Simulation summary

PrOCl (#129) (biaxially strained by -3% in the (001) plane) was studied in DFT (PBE), where its net magnetic moment equals 0.7 μB per atom.

Ca$_6$N$_2$PSb (#123) was studied in HSE06@PBE, where its computed smallest direct gap equals 1.556 eV.

Within DFT (PBEsol), tin lead sulfide (SnPb$_2$S$_3$) (#71) (biaxially strained by +4.5% in the (001) plane) is found to have an energy relative to the unstrained cell of 30.61 meV/atom and a mean in-plane stress, positive in tension of 4.191 GPa.

lithium bismuth oxide (LiBiO$_3$) (#167) was studied in DFT (PBE), where its elastic constant C33 equals 157.4 GPa and its elastic constant C44 equals 75.84 GPa.

A freestanding sheet of NiSBr (uniaxial Δa/a$_0$ = +6%, with a the shortest lattice vector) was studied in DFT-LDA, where its computed band gap equals 0.0 eV.

cesium sodium cobalt fluoride (Cs$_2$NaCoF$_6$) (#225) (ε_[111] = -1.5%, uniaxial) was studied in PET-OMat-S (machine-learned potential), where its volume equals 17 Å³ per atom.

Within PET-OMat-S (machine-learned potential), the Fe-Mn compound Fe$_7$Mn (#65) (remark: without LO-TO splitting) is found to have a highest zone-center phonon frequency of 310 cm⁻¹.

scandium bismuth iron oxide (ScBi$_2$FeO$_6$) (#146) (biaxially strained by +2.25% in the (0001) plane) was studied in PET-OMat-S (machine-learned potential) (remark: not the ground state), where its lowest optical phonon at the zone centre (negative if imaginary) equals 70.92 cm⁻¹.

chromium iron carbide (Cr$_2$Fe$_2$C) (#123) was studied in vdW-DF (remark: doubtful), where its volume equals 11 Å³ per atom.

Within DFT-LDA, GaLiSSe (#156) is found to have a density of states within about 0.2 eV of the Fermi level of 0.200 states/eV per atom.

Within rev-vdW-DF2, GaB3N2P2 (P3m1) (on the lattice of AlB3N2P2) is found to have a mean distance to the nearest neighbour of 1.765 Å and a mean distance from the Ga site to its 3 nearest neighbours of 1.765 Å.

Within DFT (PBE), barium copper oxide (BaCu$_2$O$_2$) (#141) (biaxially strained by -1.5% in the (100) plane) is found to have a mean electron effective mass of 0.35 electron masses.

scandium yttrium nitride (Sc$_2$YN$_3$) (#164) was studied in MACE-MPA-0 (machine-learned potential), where its shear modulus (Hill average) equals 145.7 GPa, its Young's modulus (Hill average) equals 346.8 GPa, its elastic constant C11 equals 379.6 GPa, its elastic constant C12 equals 90.79 GPa, its elastic constant C13 equals 86.87 GPa and its elastic constant C33 equals 392.3 GPa.

Within PW91, Zn8S7Se (P3m1) is found to have a volume of 20 Å³ per atom.

Within DFT-LDA, CdSiSe$_2$ (#187) is found to have a density of states within about 0.2 eV of the Fermi level of 0.254 states/eV per atom.

MgGeO$_2$ (#99) (cell parameters taken from MgSnO$_2$) was studied in r2SCAN meta-GGA, where its computed band gap equals 1.8 eV.